First-principles data

w-AlN, Ti_Al defect, neutral, 1 unpaired electron, 1e20 defects/cm³ / r2SCAN + T-matrix and Boltzmann transport (remark: this method missed its lab check; leaves out scattering by the defect's spin or reorientation) / mean phonon-defect scattering rate from the mass change alone (2 THz) 0.073 ns⁻¹ / mean phonon-defect scattering rate from the mass change alone (3 THz) 0.43 ns⁻¹ / mean phonon-defect scattering rate from the mass change alone (4 THz) 1.7 ns⁻¹ / mean phonon-defect scattering rate from the mass change alone (6 THz) 21 ns⁻¹ / mean phonon-defect scattering rate from the mass change alone (8 THz) 42 ns⁻¹ / mean phonon-defect scattering rate from the mass change alone (12 THz) 32 ns⁻¹
MgO [Fm-3m], Li on Mg's site, charge -1, no free-carrier scattering, 1e20 defects/cm³ / PBEsol (partly with r2SCAN force constants) + T-matrix and Boltzmann transport (remark: the same calculation in r2SCAN missed its lab check on dopants that give free carriers) / mean phonon-defect scattering rate from the mass change alone (2 THz) 0.047 ns⁻¹ / mean phonon-defect scattering rate from the mass change alone (3 THz) 0.24 ns⁻¹ / mean phonon-defect scattering rate from the mass change alone (4 THz) 0.72 ns⁻¹ / mean phonon-defect scattering rate from the mass change alone (6 THz) 3.4 ns⁻¹ / mean phonon-defect scattering rate from the mass change alone (8 THz) 12 ns⁻¹ / mean phonon-defect scattering rate from the mass change alone (12 THz) 16 ns⁻¹